| Crystal | Space group | System | Theory | Remark | Result | observed |
|---|---|---|---|---|---|---|
| beta-quartz GeO2 | #180 | - | LAK | - | theoretical smallest direct gap 4.141 eV | GeO2 (rutile, P42/mnm): band gap 4.68 eV |
| Bi2FeAlO6 | R3 | +1.12% shear strain between [0001] and [11-20] | PBEsol | - | maximum local spin moment 3.950 Bohr magnetons; ΔE vs. the undeformed cell 0.221 meV/atom; τ 0.555 GPa | - |
| Hg2BrI | I4mm | - | PBEsol | - | length of lattice vector a 4.744 Å; unit-cell edge length c 11.43 Å; theoretical density 7.853 g/cm³; mean distance to the closest neighbouring atom 2.637 Å; minimum first-shell distance around Br 2.601 Å; maximum first-shell bond length around bromine 2.601 Å | - |
| HgCd3S3Se | #156 | - | optB88-vdW | doubtful: the gap is so narrow that the bands may be inverted | hole effective mass mh* harmonically averaged over directions 0.117 m₀ | - |
| MgSnZn2O4 | #111 | -1.6% uniaxial strain along [001] | MACE-MPA-0+D3(BJ) (machine-learned potential) | - | ΔE vs. the undeformed cell 0.439 meV/atom; uniaxial stress (tension positive) -0.651 GPa | - |
| ordered W0.5Mo0.5O2 | #187 | +0.5% uniaxial strain along [1-100] | GW (G0W0 from PBEsol) | - | theoretical band gap Eg 1.21 eV | - |
| WCo3PtNi3 | #115 | - | r2SCAN | - | near-Fermi-level density of states (DOS, window half-width ≈ 0.2 eV) 0.782 states/eV per atom; spin polarisation near the Fermi level -25.46 %; maximum local spin moment 1.681 Bohr magnetons | - |
| Al3PAs2 | #156 | -2% uniaxial strain along [11-20] | GFN1-xTB (tight binding) | - | V/N 21.3 Å^3/atom | - |
| Sb4Bi3Br3 | C2/m | at 2 GPa | r2SCAN | doubtful | near-Fermi-level density of states (DOS, window half-width ≈ 0.2 eV) 0.363 states/eV per atom | - |
| Mg2SbCl | #160 | - | PBEsol | - | theoretical density 3.380 g/cm³; mean distance to the closest neighbouring atom 2.630 Å; length of lattice vector a 4.768 Å; unit-cell edge length c 15.40 Å; mean distance between the antimony site and the 4 closest atoms 2.792 Å | - |
| BaAl2ZrO6 | P4/mmm | on the lattice of BaAl2TiO6 | PBE | - | mean distance to the closest neighbouring atom 2.005 Å; mean distance between the zirconium site and the 12 closest atoms 2.527 Å | - |
| CuPt-ordered In0.5Ga0.5As | #160 | - | PET-OMAD-S (machine-learned potential) | without LO-TO splitting | highest-frequency Γ mode without LO–TO splitting 240 cm-1 | - |
| Ru3ZrN4 | #12 | - | LDA | - | V/N 9.9 Å^3/atom | - |
| Fe2ZrSi2 | I4/mmm | - | rev-vdW-DF2 | - | near-Fermi-level density of states (DOS, window half-width ≈ 0.2 eV) 0.721 states/eV per atom | - |
| In3PAs2 | #25 | - | MACE-MPA-0 (machine-learned potential) | - | formation enthalpy -0.24 eV per atom | - |
| Al3Ga3As4Sb2 | #8 | - | PBE | - | V/N 25.6 Å^3/atom | - |